B19 WIr, +1.6% (001) biaxial strain
functional: r2SCAN
density of states within about 0.2 eV of the Fermi level: 0.589 states/eV per atom
mean Fermi velocity: 5.982 10⁵ m/s
energy relative to the unstrained cell: 17.01 meV/atom
mean in-plane stress, positive in tension: 11.34 GPa

RuRhPtAl3 in Amm2, +1.5% biaxial strain in the (001) plane
functional: HSE12
density of states within about 0.2 eV of the Fermi level: 0.144 states/eV per atom
energy relative to the unstrained cell: 7.500 meV/atom
mean in-plane stress, positive in tension: 5.821 GPa

Zr$_{5}$Co in P4/mmm, at the lattice parameters of Ti$_{5}$Co
functional: r2SCAN
density of states within about 0.2 eV of the Fermi level: 0.825 states/eV per atom

ZrAuCu$_{4}$ in F$\bar{4}$3m, -1.6% (111) biaxial strain
functional: PBEsol
density of states within about 0.2 eV of the Fermi level: 0.556 states/eV per atom
energy relative to the unstrained cell: 7.139 meV/atom
mean in-plane stress, positive in tension: -5.325 GPa